LaRu2Ga3 in P6/mmm was studied in r2SCAN meta-GGA, where its calculated density equals 8.516 g/cm³, its average nearest-neighbor distance equals 2.682 angstrom, its cell parameter a equals 5.527 angstrom, its unit cell dimension c equals 4.055 angstrom and its ⟨d⟩ from the La site to its 18 NNs equals 3.349 angstrom.
Within GGA-PBEsol, trigonal Al$_{3}$NPAs in P3m1 (+1% [1$\bar{1}$00] uniaxial strain) (remark: without LO-TO splitting) is found to have a highest phonon wavenumber at q = 0 (without LO–TO splitting) of 681 1/cm.